{"formula": "AlHCl adsorbed on Al/Cu-terminated θ-CuAl2(101)", "xc": "rev-vdW-DF2", "shortest Al–Cu bond length between adsorbate and surface [Å]": 2.38, "shortest bond between an Al atom of the adsorbate and an Al atom of the surface [Å]": 2.74, "shortest H–Al bond length between adsorbate and surface [Å]": 1.80, "d(Al–Cl) in the adsorbate [Å]": 2.12, "d(Al–H) in the adsorbate [Å]": 1.70}